RuCoNiCu in I-4m2 by DFT (LDA) → D(E) averaged from about 0.2 eV below to about 0.2 eV above E$_{F}$ 1.408 states/eV per atom, Fermi velocity averaged over the Fermi surface 2.066 10⁵ m/s
yttrium monobromide in P-3m1, No. 164, 2D form, 1 layer by DFT (LDA) → D(E) averaged from about 0.2 eV below to about 0.2 eV above E$_{F}$ 1.369 states/eV per atom
NbMo (100) in Cmmm, No. 65, 11.3 Å film by WC → D(E) averaged from about 0.2 eV below to about 0.2 eV above E$_{F}$ 1.294 states/eV per atom
BiTaSe4 in P2/m by DFT (LDA) → D(E) averaged from about 0.2 eV below to about 0.2 eV above E$_{F}$ 0.178 states/eV per atom
ZrRuNiSi2 in I-4m2, (100) surface, 3.8 Å film by r²SCAN+rVV10 (remark: doubtful) → D(E) averaged from about 0.2 eV below to about 0.2 eV above E$_{F}$ 0.387 states/eV per atom
TaVP$_{2}$ (100) in Imm2, No. 44, 4.8 Å film by DFT-PBE → D(E) averaged from about 0.2 eV below to about 0.2 eV above E$_{F}$ 1.080 states/eV per atom
MnCu$_{2}$ (0001) in P-3m1, No. 164, 6.2 Å film by DFT-r2SCAN (remark: doubtful) → D(E) averaged from about 0.2 eV below to about 0.2 eV above E$_{F}$ 1.389 states/eV per atom
AgAl (11-20) in R-3m, No. 166, 10.4 Å film by DFT-PBEsol → D(E) averaged from about 0.2 eV below to about 0.2 eV above E$_{F}$ 0.398 states/eV per atom
PtGe2 in Pnnm, (010) surface, 15.5 Å film by DFT-PBEsol → D(E) averaged from about 0.2 eV below to about 0.2 eV above E$_{F}$ 0.437 states/eV per atom
NiAl, (110) film, about 14 Å thick, with Fe for the outermost Al by DFT-PBEsol → D(E) averaged from about 0.2 eV below to about 0.2 eV above E$_{F}$ 0.670 states/eV per atom, spin polarization ratio near the Fermi energy -37.87 %, maximum local spin moment 2.992 Bohr magnetons
hexagonal hafnium diboride (11-20), 6.3 Å film by vdW-DF → D(E) averaged from about 0.2 eV below to about 0.2 eV above E$_{F}$ 0.368 states/eV per atom
HfSeTe in P3m1, No. 156, 2D form, 1 layer by vdW-DF-cx → D(E) averaged from about 0.2 eV below to about 0.2 eV above E$_{F}$ 0.199 states/eV per atom
CuAlPBr in R3m, No. 160, 2D form, 2 layers by rev-vdW-DF2 → D(E) averaged from about 0.2 eV below to about 0.2 eV above E$_{F}$ 0.479 states/eV per atom
AuAgIn in F-43m, No. 216 by DFT-PBEsol → D(E) averaged from about 0.2 eV below to about 0.2 eV above E$_{F}$ 0.382 states/eV per atom, Fermi velocity averaged over the Fermi surface 11.53 10⁵ m/s, G$_{VRH}$ 1.14 GPa, Hill-averaged Young's modulus 3.39 GPa, elastic constant C$_{11}$ 90.53 GPa, elastic constant C$_{12}$ 88.52 GPa
D03 triiron aluminide (110), 6.0 Å film by DFT-PBEsol → D(E) averaged from about 0.2 eV below to about 0.2 eV above E$_{F}$ 0.994 states/eV per atom, spin polarization ratio near the Fermi energy -46.08 %, maximum local spin moment 2.371 Bohr magnetons
LaNiZn (10-10) in P-62m, No. 189, 6.3 Å film by DFT-PBE → D(E) averaged from about 0.2 eV below to about 0.2 eV above E$_{F}$ 0.931 states/eV per atom